| compound | symmetry | method | remark | energy relative to the composition-weighted average of Mo5B2P and Mo5B2As in their I4/mcm forms [meV per atom] |
|---|---|---|---|---|
| Mo10B4AsP | I422 | WC | doubtful: it includes the strain energy of another functional's geometry | 1.215 |